amorphous Hf80Si20 oxynitride with 50% N by r2SCAN+rVV10 (remark: a learned potential made the glass) -> mass density ρm 8.842 g/cc, elastic modulus (E) 167 GPa, avg. CN of cations 5.70, average bond distance 2.086 Å, formation energy E_f -2.54 eV/atom